Simulation summary

Within r2SCAN+rVV10, a free-standing (100) slab of polar orthorhombic (Pca21) Hf0.5Zr0.5O2 with 6 cation layers (polar c axis, alternate Hf and Zr layers, 1 × 2 in-plane cell, bare surfaces, 1 Ca-for-Hf substitution and 1 O vacancy per 51 Å² cell, dopants in the next-to-outermost cation plane at the face that had the lower vacuum level before doping) (remark: this method missed its lab check; includes a move of the O vacancy to the surface; the doped film is only metastable with the dopants in the middle; includes a rearrangement of a face with the dopants in the middle) is found to have an E(Ca at site) − E(Ca at mid-film), negative if favorable of -0.638 eV per Ca. a CsCl-type RuAl bicrystal with Mn-for-Ru substitution at its Σ5 (210)[001] symmetric tilt boundary (0.84 solute atoms/nm²) was studied in r2SCAN + Landauer transport (remark: this method missed its lab check on pure metals' clean boundaries; what a magnetic solute adds depends strongly on the functional; may not be converged), where its ΔRA relative to the clean boundary equals 0.18 fΩ m², its areal resistance equals 1.99 fΩ m², its electron reflection coefficient R (mean) equals 72.7 % and its G/A (Landauer) equals 0.3649 ×10¹⁵ S/m². Within r2SCAN, an O atom (bonded to 1 In, 2 Ga and 1 Zn; 2.70 Å from the defect) at an O vacancy with one H 2.2 Å away (charge -1; as H on metal; the missing O was bonded to 1 In, 1 Ga and 2 Zn; the metals nearest to the vacant site are Zn at 1.4 Å, Ga at 1.5 Å, Zn at 2.0 Å, In at 2.4 Å and Zn at 3.4 Å) in amorphous InGaZnO_x (In/Ga/Zn molar ratio 4/2/3) (remark: not checked against measurements; a learned potential made the glass; it may ionize in a larger cell; metals trap two of the electrons, and in HSE06 such forms are almost never as stable as charge +1; without the cell's charged background, about 0.2 eV higher per unit of positive charge; with the core hole its sign may differ) is found to have an initial-state O 1s core-level shift (CLS) from the mean O binding energy in the defect-free film of -0.21 eV and a defect-induced initial-state shift in the O 1s binding energy of the same atom of -0.22 eV. Cleavage fracture along a (111) sheet of B_i defects in Cu (#225) (4.52 B atoms/nm² (1 per 4 primitive surface cells), charge-neutral supercell, cleaved between atomic layers 2.06 Å apart) was studied in RPBE on rescaled r2SCAN geometries (remark: not checked against measurements; a lower form of the guests in the crystal wasn't tried), where its E_seg per B atom (bulk → relaxed cleavage surface, negative values weaken cohesion) equals -0.20 eV and its change in relaxed work of separation ΔW_sep/W_sep,0 relative to the pure crystal equals -6.1 %. Within PBEsol, the S-S pair (SGe–SGe) in Ge (at the measured lattice, charge +2, D3d symmetry, local vibrational mode: the 2nd highest of 2, 2-fold degenerate) is found to have a vibrational wavenumber in the harmonic approximation using a cell with 64 sites and a single k point of 296 cm^-1. A C atom (bonded to 3 H and C) of intact adsorbed EtSH on bare (1-102) surface of α-Al2O3 (adsorbed at an areal density of 0.82/nm²) was studied in PBEsol ΔSCF on r2SCAN+rVV10 geometries (remark: its lab check passed, but had no case like this; at best metastable, as a reacted form is lower), where its C 1s BE (vs. E_vac of the adsorbate-free surface, one-point calibration to experiment) equals 290.51 eV. Within ωB97X-D3(BJ), gaseous Ir(C2H4)(C2H5)(acac)I (acac: acetylacetonate) is found to have a dipole moment μ of 6.39 D. Within r2SCAN on HSE06 geometries, Cr incorporated on the Zr sublattice (CrZr) in monoclinic ZrO2 (charge +1, spin 1/2, about C1 symmetry, nucleus: Zr with 7 O at 2.03 to 2.30 Å, 3.13 Å from the atom with the most spin) (remark: not checked against measurements) is found to have a ⁹¹Zr quadrupole coupling constant CQ of -23.0 MHz. Nb on Hf's site next to Si on Hf's site in monoclinic HfO2 (P21/c) (charge -2, spin 1/2, about C1 symmetry, nucleus: O with 1 Si at 1.65 Å, 1 Hf at 2.11 Å and 1 Nb at 2.16 Å, 2.16 Å from the atom with the most spin) was studied in r2SCAN on HSE06 geometries (remark: may be spin-contaminated; in a test radical the isotropic part was over 25% off the all-electron value), where its Fermi contact hyperfine coupling a_iso of ¹⁷O equals 48.2 MHz and its A_dip(¹⁷O) (A∥ = A_iso + 2A_dip) equals 11.1 MHz. Interstitial Al in wurtzite AlN (P63mc) (net spin 1 μB at charge +2 and 0 μB at charge +1) was studied in HSE06 (remark: one charge is never the lowest (negative U); such values missed their lab check), where its reorganization energy in charge state +2, from the optimized geometry of charge state +1 equals 1.29 eV, its S (q = +2, from the q = +1 geometry) equals 38, its ħω_eff, charge state q = +2, along the +2/+1 configuration coordinate equals 31 meV, its reorganization energy in charge state +1, from the optimized geometry of charge state +2 equals 1.27 eV, its S (q = +1, from the q = +2 geometry) equals 38 and its ħω_eff, charge state q = +1, along the +2/+1 configuration coordinate equals 30 meV. the gas-phase protolysis Rh(CH2CHCH2)3 + CH3C(O)OH → Rh(CH2CHCH2)2(CH3C(O)O) + CH3CHCH2 was studied in PW6B95-D3(BJ)//ωB97X-D3(BJ) (remark: the same calculation in ωB97M-V missed its lab check on transition metals' reaction enthalpies), where its ΔrH(298 K) equals -42.8 kJ/mol. An O atom (bonded to 1 In, 1 Ga and 1 Zn at 1.85 to 2.13 Å) in amorphous InGaZnO_x (In/Ga/Zn molar ratio 2/1/3) (pristine structure from quench run 7) was studied in HSE06 on r2SCAN geometries (remark: such values missed their lab check; a learned potential made the glass), where its NQCC C_Q for ¹⁷O equals 5.57 MHz. Within optB88-vdW//rev-vdW-DF2, the reaction Al(CH3)3* → Al(CH3)2* + CH3* on Al-terminated γ-TiAl(110) precovered with 3.7 CH3CH(CH3)O per nm² (1.37 nm² cell) (remark: the same calculation in rev-vdW-DF2 missed its lab check on clean surfaces' barriers; an adsorbed state may be short-lived; it may split as it lands; the layer rearranges into a higher form than its reference, and a lower one may exist; the search may have missed a lower arrangement of the layer; the barrier may be far too high, as the top wasn't joined to the reactant; no saddle, as the path falls straight to the products) is found to have a maximum energy along the proposed reaction path, relative to the adsorbed reactant of 0.56 eV. Within RPBE on rescaled r2SCAN geometries, P bound to the Rh vacancy in RhSi (#62) (5 Rh and 3 Si neighbouring P, after migration of one Si from its own sublattice to that of Rh, energy to create the vacancy included, P supplied by PH3 liberating H2, Rh removed to a pure Rh reservoir) (remark: not checked against measurements) is found to have a solution energy without ZPE correction of 3.06 eV and a heat of solution with the ZPE correction calculated in r2SCAN of 2.90 eV. The Al-Mg pair (AlSi–MgSi) in beta-Si3N4 (#176) (charge 0, spin 1/2, about C1 symmetry, nucleus: N with 3 Si at 1.72 to 1.74 Å, 2.75 Å from the atom with the most spin, mean of 2 alike) was studied in DD-PBE0 on HSE06 geometries, where its a_iso(¹⁴N) equals 2.40 MHz, its nitrogen-14 anisotropic hyperfine parameter (A∥ − a)/2 equals 1.63 MHz, its CQ(¹⁴N) equals -2.22 MHz and its Voronoi spin population of the atom equals 0.026 electrons. Within r2SCAN, Cd diffusion by exchange with a vacancy in Al2Au (#225) (Al-site substitutional–vacancy pair, vacancy also on the Al site) (remark: not checked against measurements) is found to have a solute–vacancy binding energy (positive = attractive) of 0.11 eV.